Calculated properties

rhombohedral ZrHSeBr (R3m, no. 160) was studied in r2SCAN+rVV10, where its layer strain upon isolation from the bulk equals 0.0 %, its layer-to-layer distance in the crystal equals 6.82 Å and its min. interlayer contact length equals 3.79 Å.

Within r2SCAN, a (010)-oriented monoclinic NaLa2IrO6 surface (P2_1/c, no. 14) (O termination above O and La) is found to have a computed surface bandgap E_g of 0.33 eV.

Within r2SCAN with HSE06 band edges, N on O's site in RbZn2(HPO4)(PO4) (P-1) (site 2i at 0.43 0.7 0.55) is found to have a ZPL for capture of a valence-band hole (initial charge state -1) of 3.03 eV, a lattice relaxation energy for hole capture by the -1 charge state of 1.18 eV, an average phonon energy for hole capture in charge state -1 of 114 meV, a classical hole capture barrier from the configuration coordinate diagram (initial charge -1) of 0.72 eV, an emission peak energy for radiative hole capture in charge state -1 of 1.85 eV and an emission linewidth at 300 K for hole capture by the -1 charge state of 0.88 eV.

a (10-11)-oriented rhombohedral NaVS2 surface (R3m, no. 160) (S termination above V) was studied in r2SCAN, where its work function φ equals 5.11 eV.

Within r2SCAN+rVV10 with HSE06 band edges, a Mg_In center in tetragonal AgIn5Se8 (P-42m, no. 111) (Wyckoff site 1b, x = 0.5, y = 0.5, z = 0.5, growth conditions minimizing the defect formation energy) is found to have a formation energy in the 0 charge state with the Fermi level at the valence band maximum of 0.70 eV and a formation energy in the -1 charge state with the Fermi level at the valence band maximum of 0.88 eV.

a (10-10)-oriented hexagonal TaNb2B6 surface (P6/mmm, no. 191) (half a layer of TaNb2 termination above 3 B) was studied in r2SCAN, where its work function φ equals 3.61 eV.

Within r2SCAN, a (201)-oriented tetragonal MnNi6Ge surface (P4/mmm, no. 123) (MnNi6Ge termination above MnNi6Ge) is found to have a work function φ of 4.74 eV.

O vacancy in Li6Ho(BO3)3 (P21/c) (site 4e at 0.41 0.55 0.32) was studied in r2SCAN with HSE06 band edges, where its ZPL for capture of a valence-band hole (initial charge state 0) equals 3.38 eV, its lattice relaxation energy for hole capture by the 0 charge state equals 1.72 eV, its average phonon energy for hole capture in charge state 0 equals 92 meV, its lower bound to the Huang-Rhys S factor for hole capture at a centre in charge state 0 equals 18.7, its classical hole capture barrier from the configuration coordinate diagram (initial charge 0) equals 0.40 eV and its emission peak energy for radiative hole capture in charge state 0 equals 1.65 eV.

The (011) surface of CaCu2Al5 (Immm) (ending in Ca over Al) was studied in r2SCAN, where its work function φ equals 2.77 eV.

cubic Laves phase YIr2 was studied in r2SCAN, where its density of states at the Fermi energy including spin-orbit interaction equals 0.73 per eV per atom and its E_coh (SOC) equals 6.50 eV atom⁻¹.

Within r2SCAN+rVV10 with HSE06 band edges, a V_F center in triclinic C7H10Al3FNO12P3 (P-1, no. 2) (remark: further charges may be stable) is found to have an unpaired-spin count for q = +1 of 0.00 and an unpaired-spin count for q = 0 of 1.

Within HSE06, Ga_Al-Ti_Al in corundum (Al2O3) is found to have a magnetic moment (q = +1) of 0 μ_B, a magnetic moment (q = 0) of 1 μ_B, a magnetic moment (q = -1) of 2 μ_B and a magnetic moment (q = -3) of 2 μ_B.

A N_O center in zincospiroffite (Zn2Te3O8) (8f lattice site located at 0.24, 0.52, 0.46) was studied in r2SCAN with HSE06 band edges, where its E_ZPL (electron capture, initial charge 0) equals 3.43 eV, its Franck–Condon relaxation energy on electron trapping by the 0 charge state equals 0.87 eV, its mean phonon energy ħω for electron capture at q = 0 equals 55 meV, its lower bound on the Huang–Rhys factor S for electron capture in charge state 0 equals 15.9, its classical barrier for electron capture by multiphonon emission at a center of charge 0 equals 1.88 eV and its peak emission energy E_em for electron capture at charge 0 (if radiative) equals 2.56 eV.

Within r2SCAN+rVV10, rhombohedral PbMg3Br8 (R-3m, no. 166) is found to have an E_vac − E_CBM (monolayer) of 2.89 eV, a monolayer thickness between outermost atomic centers of 3.10 Å, a layer strain upon isolation from the bulk of -0.2 %, a layer-to-layer distance in the crystal of 6.27 Å and a min. interlayer contact length of 3.83 Å.

The (111) surface of ScWO4 (Cmmm) (ending in 2 O over ScW) was studied in r2SCAN+U, where its local magnetic moment of the topmost W atoms equals 0.34 μ_B.

The (010) surface of ErMn2O5 (Pbam) (ending in Mn over O and, on the other side, ending in Er over 2 O) was studied in r2SCAN+U, where its mean specific surface energy equals 1.75 J/m2, its energy separation of unfilled surface states below the conduction-band bottom equals 0.92 eV and its average isotropic surface stress (positive = tensile) equals 0.6 N/m.

Within r2SCAN, a (10-10)-oriented rhombohedral BaSiF6 surface (R-3m, no. 166) (F (out of 3 F) termination above 2 F (out of 3 F) and BaSi) is found to have a surface energy of 0.40 J/m2.

Within r2SCAN+rVV10 with HSE06 band edges, a V_Br center in triclinic C28H20Br2HgN8O2 (P-1, no. 2) (host decomposition products as atomic reservoirs) (remark: further charges may be stable) is found to have a defect formation enthalpy with the Fermi energy at midgap of 0.39 eV.

a (010)-oriented monoclinic Zn(BF4)2 surface (C2/c, no. 15) (2 F termination above 2 B (out of B2F4), 4 F (out of B2F4), 2 F and Zn) was studied in r2SCAN+rVV10, where its directionally averaged tensile surface stress equals 0.1 N/m.

A Ba_K center in orthorhombic KTaP2O6(P2O7) (P2_12_12_1, no. 19) (at the allowed chemical potentials that minimize its formation energy) was studied in r2SCAN with HSE06 band edges (remark: further charges may be stable), where its formation energy in the +1 charge state with the Fermi level at the valence band maximum equals -4.05 eV and its formation energy in the 0 charge state with the Fermi level at the valence band maximum equals 0.03 eV.

Within r2SCAN, the Pm–Sm antisite pair in tetragonal LiPmSmZn (P4mm, no. 99) (charge: 0) is found to have an antisite pair formation energy (nearby sites) of 0.00 eV.

a (110)-oriented tetragonal ScZrMoO6 surface (P4_2nm, no. 102) (O termination above 2 O) was studied in r2SCAN+U, where its surface energy equals 0.90 J/m2.

Within HSE06, Mg_Hf-V_O in monoclinic HfO2 (P2_1/c, no. 14) (remark: the host may rearrange around Mg_Hf–v_O(+2); shallow levels aren't counted) is found to have a most positive stable charge state of 2 e.

A self-trapped hole in KH4F5 (I41/a) was studied in r2SCAN, where its trapping energy equals 2.93 eV, its height of the level above the top of the valence band equals 6.77 eV and its distortion energy E_dist equals 3.84 eV.

Within HSE06, a statistically disordered mixed crystal of InTa0.1Nb0.9O4 (P2/c, no. 13) is found to have a computed energy band gap of 4.84 eV.

Within r2SCAN with HSE06 band edges, a N_Te center in orthorhombic Cu2CdSiTe2S2 (Fmm2, no. 42) is found to have a trap level E_t − E_v (0/-) of 0.14 eV and a trap depth E_c − E_t (0/-) of 1.03 eV.

Within r2SCAN with HSE06 band edges, a B_N center in alpha-Si3N4 (at (0, 0, 0.29), Wyckoff 2a) is found to have an unpaired-spin count for q = +2 of 2, an unpaired-spin count for q = +1 of 1, an unpaired-spin count for q = 0 of 0.00, an unpaired-spin count for q = -1 of 1 and an unpaired-spin count for q = -2 of 0.00.

A statistically disordered mixed crystal of ZnAl0.25Ga1.75O4 (Fd-3m, no. 227) was studied in r2SCAN, where its E_form equals -2.12 eV atom⁻¹.

Within HSE06, a N_O center in monoclinic Ba8In8O19 (Cm, no. 8) (site 4b, x/a = 0.22, y/b = 0.11, z/c = 0.26) is found to have a trap level E_t − E_v (0/-) of 1.34 eV and a trap depth E_c − E_t (0/-) of 1.17 eV.

a (100)-oriented tetragonal Mg2Zn3SeS4 surface (I-4m2, no. 119) (Mg2Zn3SeS4 termination above Mg2Zn3SeS4, from the bulk band edges) was studied in HSE06, where its ionization potential equals 6.88 eV.

S on F's site in DyOF (R-3m) was studied in HSE06 (remark: further charges may be stable; 4f levels left out), where its trap level E_t − E_v (3+/+) equals 1.94 eV, its trap depth E_c − E_t (3+/+) equals 4.73 eV, its trap level E_t − E_v (+/-) equals 2.44 eV and its trap depth E_c − E_t (+/-) equals 4.22 eV.

A Nd_Sr center in rhombohedral SrNiF6 (R-3m, no. 166) was studied in r2SCAN with HSE06 band edges (remark: further charges may be stable), where its unpaired electron count excluding 4f shells at charge +1 equals 0.00 and its unpaired electron count excluding 4f shells at charge 0 equals 1.